Calculated properties

* Fe2As2O7 in C2/m: HSE06 (remark: doubtful: it relaxed to a cell whose proportions differ from the given one's by over 8%) calculated E_gap 2.08 eV